With NEVPT2, we obtain for MgAs2O6 (space group C2/c) an energy of Ni²⁺'s ³T2 band of 0.92 eV, an energy of Ni²⁺'s ³T1(F) band of 1.58 eV and an energy of Ni²⁺'s ³T1(P) band of 3.21 eV.